Computed values

LaAuSn in F-43m, at 300 K by r²SCAN -> lattice thermal conductivity 2.4 W/(m K), isotopically pure lattice thermal conductivity 2.4 W/(m K), lattice thermal conductivity in 100 nm grains 1.4 W/(m K), lattice thermal diffusivity 1.7 mm²/s, isochoric heat capacity 1.44 MJ/(m³ K), heat capacity weighted anharmonic linewidth percent of frequency 2.4
fresnoite (Ba2O8Si2Ti), holes by HSE06 + spin-orbit coupling -> Seebeck coefficient at 300 K (doping 1e+18 per cm³) 756 μV/K, Seebeck coefficient at 300 K (doping 1e+19 per cm³) 557 μV/K, Seebeck coefficient at 300 K (doping 1e+20 per cm³) 359 μV/K, Seebeck coefficient at 300 K (doping 1e+21 per cm³) 158 μV/K
caesium cadmium nitrite in No. 146 by r²SCAN -> strongest Raman line 124 cm-1, strongest Raman line percent of area 18, strongest Raman line efficiency 120 ×10⁻⁹ per cm per sr, total Raman efficiency 660 ×10⁻⁹ per cm per sr, mean electronic permittivity 2.87
O4RhTa in No. 109 by r²SCAN + spin-orbit coupling (remark: The undoped crystal's own electrons and holes change the coefficient by 10 μV/K or more up to 10¹⁸ per cm³ at 900 K, and the second set's often at heavier doping and lower temperature too. Those values hang on the gap, and on giving electrons and holes the same relaxation time. r2SCAN usually makes a gap too narrow. HSE06 gives these bands a gap of 2.72 eV) -> undoped conductivity over relaxation time (600 K) 3.3e-05 ×10¹⁸ per Ω m s, undoped conductivity over relaxation time (900 K) 0.0038 ×10¹⁸ per Ω m s
zincblende Ge0.5Si0.5 in No. 216 by r²SCAN -> highest mode slope 4.8 cm-1/GPa, highest mode Gruneisen parameter 0.97, least Gruneisen parameter of modes from 50 cm-1 0.97, bulk modulus 84 GPa
barium monogermanide in No. 63 by r²SCAN -> percent change of axes for 1 percent of volume (a) 0.20, percent change of axes for 1 percent of volume (b) 0.40, percent change of axes for 1 percent of volume (c) 0.39
BaBi2F8 in C2/m, electrons by r²SCAN + spin-orbit coupling -> Seebeck coefficient at 300 K (doping 1e+18 per cm³) -711 μV/K, Seebeck coefficient at 300 K (doping 1e+19 per cm³) -512 μV/K, Seebeck coefficient at 300 K (doping 1e+20 per cm³) -315 μV/K, Seebeck coefficient at 300 K (doping 1e+21 per cm³) -126 μV/K
CaCuO2 in No. 65 by r²SCAN -> percent change of axes for 1 percent of volume (a) 0.23, percent change of axes for 1 percent of volume (b) 0.24, percent change of axes for 1 percent of volume (c) 0.54
(C8H14N2)Br2 in P-1 by r²SCAN+rVV10 -> isochoric specific heat at 298 K 0.758 J/(g K)
calcium monoaluminate in No. 11 by r²SCAN -> highest phonon frequency 843 cm-1, highest longitudinal phonon frequency at gamma 843 cm-1, mean phonon frequency 445 cm-1, Debye temperature of the mean phonon frequency 853 K, widest phonon gap 0 cm-1, zero point energy 82.7 meV/atom
MgAlBO4 in Pnma by r²SCAN -> highest mode slope 4.5 cm-1/GPa, highest mode Gruneisen parameter 0.73, least Gruneisen parameter of modes from 50 cm-1 0.56, bulk modulus 176 GPa
Ag2MgSnTe4 in I-42m by r²SCAN+rVV10 and r²SCAN -> electron Frohlich coupling 0.127, electron polaron binding 3.0 meV, electron polaron mass 0.090 m_e, hole Frohlich coupling 0.281, hole polaron binding 6.7 meV, hole polaron mass 0.45 m_e
CaMg6O8Zn in No. 123 by r²SCAN -> mean on site force constant (Ca) 295 N/m, mean on site force constant (Mg) 162 N/m, mean on site force constant (Zn) 124 N/m, mean on site force constant (O) 176 N/m
Cr2MgO16P4Sb2 in No. 2 by r²SCAN+U and HSE06 -> electronic permittivity 3.00, ionic permittivity 9.11, refractive index 1.73, birefringence 0.098, reflectance below the gap 0.072, electronic polarisability 32.6 Å³ per formula unit
trithorium tetranitride in No. 166, holes by HSE06 + spin-orbit coupling -> Seebeck coefficient at 300 K (doping 1e+18 per cm³) 626 μV/K, Seebeck coefficient at 300 K (doping 1e+19 per cm³) 428 μV/K, Seebeck coefficient at 300 K (doping 1e+20 per cm³) 230 μV/K, Seebeck coefficient at 300 K (doping 1e+21 per cm³) 54 μV/K
silicon(IV) sulfide in No. 14, electrons by r²SCAN + spin-orbit coupling -> highest power factor over relaxation time (300 K) 13 ×10¹⁰ W/(m K² s), highest power factor over relaxation time (600 K) 35 ×10¹⁰ W/(m K² s), highest power factor over relaxation time (900 K) 58 ×10¹⁰ W/(m K² s)
Ca2Nb2O7 in P21 by r²SCAN -> elastic constant (C46) -0.2 GPa
Br12NiSc7 in No. 148 by HSE06 -> electronic permittivity 5.88, refractive index 2.42, birefringence 0.255, reflectance below the gap 0.173, electronic polarisability 76.5 Å³ per formula unit
ordered MgTe0.2Se0.8 in No. 156 by r²SCAN+rVV10 and r²SCAN -> elastic constant (C11) 70.7 GPa, elastic constant (C12) 39.6 GPa, elastic constant (C13) 33.8 GPa, elastic constant (C33) 72.8 GPa, elastic constant (C44) 13.9 GPa, elastic constant (C14) -0.6 GPa
F6MgPd in No. 148, at 600 K by r²SCAN -> lattice thermal conductivity 4.8 W/(m K), isotopically pure lattice thermal conductivity 4.8 W/(m K), lattice thermal conductivity in 100 nm grains 4.0 W/(m K), lattice thermal diffusivity 1.5 mm²/s, isochoric heat capacity 3.24 MJ/(m³ K), heat capacity weighted anharmonic linewidth percent of frequency 4.3
SnGe2O6 in C2/c, holes by r²SCAN + spin-orbit coupling -> Seebeck coefficient at 300 K (doping 1e+18 per cm³) 675 μV/K, Seebeck coefficient at 300 K (doping 1e+19 per cm³) 477 μV/K, Seebeck coefficient at 300 K (doping 1e+20 per cm³) 282 μV/K, Seebeck coefficient at 300 K (doping 1e+21 per cm³) 114 μV/K
AlFeHfIr in No. 216, at 600 K by r²SCAN -> frequency below which heat is carried (50%) 82 cm-1, frequency below which heat is carried (90%) 139 cm-1
F3Nb2O2 in No. 15 by r²SCAN and HSE06 -> static dielectric constant 14
molybdic anhydride in No. 63, electrons by HSE06 + spin-orbit coupling -> highest power factor over relaxation time (300 K) 25 ×10¹⁰ W/(m K² s), highest power factor over relaxation time (600 K) 53 ×10¹⁰ W/(m K² s), highest power factor over relaxation time (900 K) 79 ×10¹⁰ W/(m K² s)